Computed values

CuInZrSe3 (Cmcm), Sn on In's site, in the growth that favours it most | r2SCAN with HSE06 band edges | formation energy with the Fermi level at midgap: 0.31 eV
β-gallium oxide, Ca–N defect pair (Ca_Ga–N_O) | PBE0 | transition level ε(-1/-2) measured from the VBM: 3.34 eV
lisiguangite (BiCuPtS₃), (010) facet, BiCuPtS₃-terminated, with BiCuPtS₃ beneath | r²SCAN | calculated E_g,surf: 0.48 eV
AgCuHgSiSe₄ (I-4, #82), vacancy on the Cu sublattice (V_Cu) | r2SCAN with HSE06 band edges | transition level ε(0/-1) measured from the VBM: 0.04 eV | transition level ε(0/-1) measured down from the CBM: 0.81 eV